Calculated properties

ZrTiSi2O8 in I-4m2 by MACE-MPA-0+D3(BJ) (machine-learned potential) -> cell volume per atom 10.5 A^3/atom
Ir3RhIn4 in I4/mmm by MACE-MPA-0 (machine-learned potential) (remark: doubtful: the cell is unstable against strain in DFT) -> bulk elastic modulus 169 GPa